At the r2SCAN level, PbNbF$_{7}$ (Pa$\bar{3}$) shows a volume of 12.6 Å^3/atom.